Calculations on ordered PbS0.25Te0.25Se0.5 (P4/mmm) with DFT-r2SCAN yield a ΔH_mix relative to Pb4STe3 (P4/mmm) and Pb4SSe3 (P4/mmm) of 11.3 meV per atom.
With DFT (LDA), we obtain for ordered PbS0.25Te0.125Se0.625 (I4/mmm) (remark: doubtful: it includes the strain energy of another functional's geometry) a ΔH_mix relative to Pb4STe3 (P4/mmm) and Pb4SSe3 (P4/mmm) of 8.647 meV per atom.